{"compound": "a-InGaZnO (In:Ga:Zn = 1:4:1)", "system": "O atom (neighbours Ga at 1.81 Å (which has 4 O), Zn at 1.94 Å (4 O), In at 2.01 Å (5 O)), defect-free, melt-quenched sample 3, broadened by 1 eV, energy scale aligned to the experimental peak of ZnO", "method": "LAK with a full core hole on r2SCAN geometries", "remark": "not checked against measurements; a learned potential made the glass", "σ_peak (O K-edge absorption, 1st of 2 peaks) [Mb]": 0.86, "absolute height of the 2nd of 2 peaks in the oxygen K-edge absorption spectrum [Mb]": 0.78}
{"compound": "MgZnO2 (Pmc21) with Zr on 6.25% of the Mg sites (1.3×10²¹ cm⁻³)", "system": "ordered alloy, periodic array of neutral dopants, at the undoped r2SCAN lattice, no spin-orbit coupling", "method": "HSE06 on r2SCAN geometries", "remark": "this method missed its lab check", "ΔEBM (pristine host, rigid-band model, equal electron density) [eV]": 1.617, "m*e,opt of the undoped host in the RBA at matched carrier density [m_0]": 0.575, "ħω_p (unscreened, undoped host in the RBA, equal electron density) [eV]": 2.52}
{"compound": "BiSbTe3", "space_group": "P2/m", "system": "Be on Sb's site, an ordered alloy", "method": "HSE", "remark": "this method missed its lab check", "upper limit of the stable charge-state range [e]": 0.00, "lowest stable charge state [e]": -1}
{"compound": "ligand loss from adsorbed Al(N(CH₃)₂)3F to adsorbed Al(N(CH₃)₂)2F plus adsorbed N(CH₃)₂ on D0₂₃ ZrAl₃(110) with Al termination", "method": "optB88-vdW//rev-vdW-DF2", "remark": "the same calculation in rev-vdW-DF2 missed its lab check", "activation energy from the adsorbed reactant [eV]": 0.38}